DFT results

rev-vdW-DF2 gives a (101)-oriented surface of CuSr₂ (#140) (slab thickness = 12.9 Å) a density of states within about 0.2 eV of the Fermi level of 0.735 states/eV per atom.
DFT-PBEsol gives the (010) surface of Ag2In (Pnma) (6.3 Å film) (remark: doubtful) a density of states within about 0.2 eV of the Fermi level of 0.391 states/eV per atom.
DFT-PBEsol predicts that a (010)-oriented surface of Ag₃Pt (#12) (slab thickness = 5.7 Å) has a density of states within about 0.2 eV of the Fermi level of 0.269 states/eV per atom.
DFT-PBEsol predicts that a (101)-oriented surface of Hf₂Si₂Ti (#127) (slab thickness = 11.3 Å) has a density of states within about 0.2 eV of the Fermi level of 0.907 states/eV per atom.
DFT-HSE06 gives a (11-20) film of MgYAu4Zn2 (about 9 Å thick, with Cd for the outermost Au) a density of states within about 0.2 eV of the Fermi level of 0.323 states/eV per atom.
DFT-r2SCAN predicts that C₂SbSiTi₄ (#187) has a density of states within about 0.2 eV of the Fermi level of 0.493 states/eV per atom.
TASK predicts that a (0001)-oriented surface of Au₂Pt₃ (#166) (slab thickness = 11.6 Å) (remark: doubtful: the average over energy may be far from the value at the Fermi level itself, and can even change the other way) has a density of states within about 0.2 eV of the Fermi level of 0.731 states/eV per atom.
r2SCAN+D3(BJ) predicts that a (001)-oriented surface of GeHfMo (#62) (slab thickness = 12.4 Å) has a density of states within about 0.2 eV of the Fermi level of 0.506 states/eV per atom.